DFT results

We ran r²SCAN on SnHf2Sc (#63) and found that its electrons per atom (filled shells, Sc 3d) is 1.7, its band centre from the Fermi level (filled shells, Sc 3d) is -1.62 eV, its electrons per atom (filled shells, Hf 5d) is 3.1, its band centre from the Fermi level (filled shells, Hf 5d) is -1.69 eV, its electrons per atom (filled shells, Sn 5s) is 1.4 and its band centre from the Fermi level (filled shells, Sn 5s) is -7.73 eV.

When Na2PTe3 (C2/m) is calculated with r2SCAN+rVV10, the electrons per atom (filled shells, P 3p) is 3.2, the band centre from the valence band top (filled shells, P 3p) is -5.70 eV, the electrons per atom (filled shells, Te 5s) is 1.8, the band centre from the valence band top (filled shells, Te 5s) is -10.41 eV, the electrons per atom (filled shells, Te 5p) is 4.6 and the band centre from the valence band top (filled shells, Te 5p) is -1.82 eV.

When AlPt2TiLa (#119) is calculated with r²SCAN, the electrons per atom (filled shells, La 5d) is 2.1, the band centre from the Fermi level (filled shells, La 5d) is -2.50 eV, the electrons per atom (filled shells, La 4f) is 0.2, the band centre from the Fermi level (filled shells, La 4f) is -2.16 eV, the electrons per atom (filled shells, Ti 3d) is 2.8 and the band centre from the Fermi level (filled shells, Ti 3d) is -2.16 eV.

When AuRbSe (#63) is calculated with r2SCAN+rVV10, the electrons per atom (filled shells, Rb 4p) is 6.0, the band centre from the valence band top (filled shells, Rb 4p) is -11.11 eV, the electrons per atom (filled shells, Au 5d) is 9.6, the band centre from the valence band top (filled shells, Au 5d) is -3.38 eV, the electrons per atom (filled shells, Se 4p) is 4.9 and the band centre from the valence band top (filled shells, Se 4p) is -2.41 eV.

When Pb4Zn2Si3O11(SO4) (P21) is calculated with r²SCAN, the electrons per atom (filled shells, Pb 6s) is 1.9, the band centre from the valence band top (filled shells, Pb 6s) is -5.19 eV, the electrons per atom (filled shells, Pb 6p) is 0.9, the band centre from the valence band top (filled shells, Pb 6p) is -3.32 eV, the electrons per atom (filled shells, Zn 3d) is 9.9 and the band centre from the valence band top (filled shells, Zn 3d) is -4.29 eV.

We ran r2SCAN+rVV10 on GaLa2SrN (#123) and found that its electrons per atom (filled shells, La 5d) is 1.9, its band centre from the Fermi level (filled shells, La 5d) is -1.61 eV, its electrons per atom (filled shells, La 4f) is 0.2, its band centre from the Fermi level (filled shells, La 4f) is -1.73 eV, its electrons per atom (filled shells, Ga 4s) is 1.4 and its band centre from the Fermi level (filled shells, Ga 4s) is -5.26 eV.

When Pd12TaMg3 (#123) is calculated with r²SCAN, the electrons per atom (filled shells, Ta 5d) is 3.6, the band centre from the Fermi level (filled shells, Ta 5d) is -3.40 eV, the electrons per atom (filled shells, Pd 4d) is 9.4 and the band centre from the Fermi level (filled shells, Pd 4d) is -2.73 eV.

We ran r²SCAN on InPtPd3 (#2) and found that its electrons per atom (filled shells, Pd 4d) is 9.3, its band centre from the Fermi level (filled shells, Pd 4d) is -2.58 eV, its electrons per atom (filled shells, Pt 5d) is 9.1, its band centre from the Fermi level (filled shells, Pt 5d) is -2.93 eV, its electrons per atom (filled shells, In 5s) is 1.1 and its band centre from the Fermi level (filled shells, In 5s) is -6.53 eV.

We ran r2SCAN+rVV10 on ZnSrSbBr (#166) and found that its electrons per atom (filled shells, Br 4p) is 5.7 and its band centre from the valence band top (filled shells, Br 4p) is -3.98 eV.

We ran r²SCAN on RaSnB2O6 (#148) and found that its electrons per atom (filled shells, Sn 5s) is 0.6, its band centre from the valence band top (filled shells, Sn 5s) is -7.38 eV, its electrons per atom (filled shells, Sn 5p) is 1.0, its band centre from the valence band top (filled shells, Sn 5p) is -4.81 eV, its electrons per atom (filled shells, B 2p) is 1.0 and its band centre from the valence band top (filled shells, B 2p) is -4.11 eV.

When V3NiO8 (#5) is calculated with r2SCAN+U, the electrons per atom (filled shells, Ni 3d) is 8.1, the band centre from the valence band top (filled shells, Ni 3d) is -4.37 eV, the electrons per atom (filled shells, V 3d) is 2.9, the band centre from the valence band top (filled shells, V 3d) is -4.98 eV, the electrons per atom (filled shells, O 2p) is 4.8 and the band centre from the valence band top (filled shells, O 2p) is -4.32 eV.

We ran r2SCAN+rVV10 on AgNb4S8 (R3m) and found that its electrons per atom (filled shells, Ag 4d) is 9.8, its band centre from the Fermi level (filled shells, Ag 4d) is -4.47 eV, its electrons per atom (filled shells, Nb 4d) is 4.0, its electrons per atom (filled shells, S 3p) is 4.4 and its band centre from the Fermi level (filled shells, S 3p) is -3.43 eV.

When RuMg2Si (#194) is calculated with r²SCAN, the electrons per atom (filled shells, Ru 4d) is 7.9, the band centre from the Fermi level (filled shells, Ru 4d) is -2.20 eV, the electrons per atom (filled shells, Si 3p) is 3.3 and the band centre from the Fermi level (filled shells, Si 3p) is -3.39 eV.

When Sn2Ga4In5 (#12) is calculated with r²SCAN, the electrons per atom (filled shells, Ga 4p) is 1.9, the band centre from the Fermi level (filled shells, Ga 4p) is -3.89 eV, the electrons per atom (filled shells, Sn 5s) is 1.5, the band centre from the Fermi level (filled shells, Sn 5s) is -6.83 eV, the electrons per atom (filled shells, Sn 5p) is 2.3 and the band centre from the Fermi level (filled shells, Sn 5p) is -3.07 eV.

When Mg9ZnIn2 (P4/mmm) is calculated with r²SCAN, the electrons per atom (filled shells, Zn 3d) is 10, the band centre from the Fermi level (filled shells, Zn 3d) is -7.37 eV, the electrons per atom (filled shells, In 5s) is 1.7, the band centre from the Fermi level (filled shells, In 5s) is -5.61 eV, the electrons per atom (filled shells, In 5p) is 3.6 and the band centre from the Fermi level (filled shells, In 5p) is -2.52 eV.

When CuPt3Sr2Ge4 (#115) is calculated with r²SCAN, the electrons per atom (filled shells, Ge 4p) is 3.1 and the band centre from the Fermi level (filled shells, Ge 4p) is -3.43 eV.

When InPbAg2F8 (#2) is calculated with r²SCAN, the electrons per atom (filled shells, Ag 4d) is 9.6, the band centre from the valence band top (filled shells, Ag 4d) is -1.68 eV, the electrons per atom (filled shells, Pb 6s) is 1.9, the band centre from the valence band top (filled shells, Pb 6s) is -4.97 eV, the electrons per atom (filled shells, Pb 6p) is 0.6 and the band centre from the valence band top (filled shells, Pb 6p) is -4.14 eV.

We ran r2SCAN+rVV10 on ScNaFr2Cl6 (#225) and found that its electrons per atom (filled shells, Sc 3d) is 1.5, its electrons per atom (filled shells, Cl 3p) is 5.6 and its band centre from the valence band top (filled shells, Cl 3p) is -1.10 eV.

When Li2ScNpTe4 (P2/m) is calculated with r2SCAN+rVV10, the electrons per atom (filled shells, Sc 3d) is 1.6, the band centre from the valence band top (filled shells, Sc 3d) is -2.75 eV, the electrons per atom (filled shells, Np 6d) is 2.1, the electrons per atom (filled shells, Np 5f) is 4.2, the band centre from the valence band top (filled shells, Np 5f) is -0.92 eV and the electrons per atom (filled shells, Te 5s) is 1.7.

When SnPd6Li5 (#65) is calculated with r²SCAN, the electrons per atom (filled shells, Pd 4d) is 9.5, the band centre from the Fermi level (filled shells, Pd 4d) is -2.74 eV, the electrons per atom (filled shells, Sn 5s) is 1.4, the band centre from the Fermi level (filled shells, Sn 5s) is -8.13 eV, the electrons per atom (filled shells, Sn 5p) is 2.7 and the band centre from the Fermi level (filled shells, Sn 5p) is -3.84 eV.

When Ga4In5 (#12) is calculated with r²SCAN, the electrons per atom (filled shells, Ga 4p) is 2.0 and the band centre from the Fermi level (filled shells, Ga 4p) is -3.60 eV.

When Ba8As4OF2 (I4/mmm) is calculated with r2SCAN+rVV10, the electrons per atom (filled shells, Ba 5p) is 5.9, the band centre from the valence band top (filled shells, Ba 5p) is -13.40 eV, the electrons per atom (filled shells, As 4s) is 1.8, the band centre from the valence band top (filled shells, As 4s) is -8.86 eV, the electrons per atom (filled shells, As 4p) is 4.9 and the band centre from the valence band top (filled shells, As 4p) is -0.86 eV.

When C12H12N2O4S2 (#15) is calculated with r2SCAN+rVV10, the electrons per atom (filled shells, N 2p) is 3.7, the band centre from the valence band top (filled shells, N 2p) is -6.38 eV, the electrons per atom (filled shells, S 3p) is 4.3 and the band centre from the valence band top (filled shells, S 3p) is -1.24 eV.

We ran r2SCAN+rVV10 on Bi4Te3 (#166) and found that its electrons per atom (filled shells, Bi 6s) is 1.9, its band centre from the Fermi level (filled shells, Bi 6s) is -11.15 eV, its electrons per atom (filled shells, Bi 6p) is 2.9, its band centre from the Fermi level (filled shells, Bi 6p) is -3.26 eV, its electrons per atom (filled shells, Te 5s) is 1.9 and its band centre from the Fermi level (filled shells, Te 5s) is -11.48 eV.